Task: estimate the PBEsol ΔSCF on r2SCAN+rVV10 geometries result for an Al atom (bonded to 3 C, and to O of the surface) of intact adsorbed AlMe3 on (OH + H)/AlN(101̄0) (one Al-OH bond per top Al, one N-H bond per top N) (surface coverage 1.08 nm⁻²) (remark: its lab check passed, but had no case like this; the surface is metastable, as it has a lower form).
Answer: core-level Al 2p3/2 binding-energy shift (relative to the substrate's own line) -1.34 eV

Q: What does HSE06 ΔSCF on r2SCAN+rVV10 geometries give for a surface Al atom (bonded to 3 O and F, and to F of the adsorbate; 3.2 Å below the adsorbate-free surface's top heavy atom) beside reacted F2 (split into 2 × F (on Al)) on non-crystalline Al₂O₃ carrying 7.2 fluorine atoms per nm² of surface (surface coverage 0.90 nm⁻²) (remark: its lab check passed, but had no case like this; one small patch, and a learned potential made the glass; the surface is metastable, as it has a lower form; other products may be lower)?
A: The core-level Al 2p3/2 binding-energy shift (relative to the substrate's own line) is 0.93 eV.

Task: estimate the PBEsol ΔSCF on r2SCAN+rVV10 geometries result for an Al atom (bonded to 3 C, and to O of the surface) of intact adsorbed AlEt3 on pristine (1̄11) facet of m-ZrO₂ (surface coverage 0.75 nm⁻²) (remark: not checked against measurements).
Answer: core-level Al 2p3/2 binding-energy shift (relative to Al bonded to 3 C in gaseous AlEt3) -1.76 eV